DFT results

vdW-DF-cx run on LaPdZn2Si in Imm2 (remark: doubtful: it includes the strain energy of another functional's geometry) finished: enthalpy of formation = -0.61 eV/atom
DFT-PBEsol run on TiMnO3 in R3c, (0001)-plane biaxial strain: -2.4%, cell clamped out of plane finished: theoretical energy band gap = 0.53 eV